r2SCAN+rVV10 gives the band of the C-C stretch of CH bonded to two C and Ru (mixed with the bend of CH bonded to two C and Ru; the higher in wavenumber of 2 such; 4 modes per cell) at the reacting site after the step RuCp2 → C10H9Ru* + H* (RuCp2 dissociates at a C-H bond of a ring) on Ir(111), with a quarter layer of O in fcc hollows (2×2) (1.0 nm² cell) (remark: such values missed their lab check in r2SCAN+rVV10; the product may have lower forms) a lowest harmonic normal-mode frequency within the band of 1366 cm-1 and a maximum harmonic wavenumber among the band's modes of 1409 cm-1.